Simulation summary

r2SCAN run on HfTi₃ (Pmmn) finished: magnetic moment = 0.00 μB per atom